First-principles data

Within ωB97M-V/SMD//B3LYP-D4, the first transition state (TS1) along the pathway by which HF breaks the Al–As bond of AlCl2(H2O)-AsH2 (a cluster representing AlAs) in water (3 further explicit waters, etchant at 1 mol/L, direct path with no adduct; at this point: H transfer) is found to have a Al-As Wiberg bond order (bond to the leaving group) of 0.62, an intrinsic atomic orbital charge on the central Al of 1.04 e and an intrinsic atomic orbital charge on the leaving As of -0.05 e.